DFT results

We ran DFT-HSE06 on a Ge atom occupying an Al lattice site in CaAl2B2O7 (R32, No. 155) (1 in 8) and found that its theoretical widest gap in the density of states around EF is 4.091 eV, its theoretical energy separation between the highest filled and lowest empty states is 1.461 eV, its net spin magnetization integrated over the cell is 1 μB and its maximum local spin moment is 0.178 μB. We ran DFT-PBEsol on a neutral Na vacancy (site 1 of 2) in Na2CaSnBr6 (R3) (30-atom cell, from the pure elements) and found that its ΔEf is 3.41 eV. When a neutral S-on-Mg antisite in MgZn2SSe2 (I-4m2, No. 119) (54-atom cell) is calculated with DFT-HSE06, the theoretical widest gap in the density of states around EF is 2.013 eV and the theoretical energy separation between the highest filled and lowest empty states is 2.013 eV. We ran DFT-PBEsol on a Mn atom occupying a Hf lattice site in Hf2Ta3Nb3C8 (C2/m, No. 12) (1 in 4) and found that its ΔE_sub is 3.56 eV. When the (110) facet of Rh4Al (I4/m, No. 87) (4.2 Å film) is calculated with DFT-r2SCAN, the surface energy is 2.63 J/m². We ran r2SCAN+D4 on the (100) facet of Al5P2As3 (C2, No. 5) (4.4 Å film) and found that its theoretical smallest valence-to-conduction band gap at the same k-point is 0.471 eV. When a neutral Ba interstitial in Ba2Al (I4/mmm) (27-atom cell) is calculated with DFT-r2SCAN, the largest displacement magnitude among host-lattice atoms is 1.951 angstrom. When the (11-20) facet of IrB3 (P63/mmc, No. 194) (4.4 Å film) is calculated with DFT-HSE06, the electronic density of states near the Fermi level (within about 0.2 eV) is 0.256 states/eV per atom. When the (311) facet of Mn3Pt (Pm-3m, No. 221) (4.3 Å film) is calculated with DFT-r2SCAN (remark: doubtful), the workfunction is 3.83 eV. We ran rVV10 on a Zn atom occupying a Nb lattice site in 2H-NbS2 (1 in 8) (remark: doubtful: the cells may differ in a second way, such as a distortion that only some of them made, so their differences needn't come from the stated change) and found that its electronic density of states near the Fermi level (within about 0.4 eV) is 0.650 states/eV per atom. We ran r2SCAN+D3(BJ) on the (110) surface of RhZnSb (F-43m) (12.8 Å film) and found that its workfunction is 4.60 eV. We ran r2SCAN+rVV10+SOC on HfZr4TiN6 (P3m1, No. 156) and found that its electronic density of states near the Fermi level (within about 0.4 eV) is 0.342 states/eV per atom.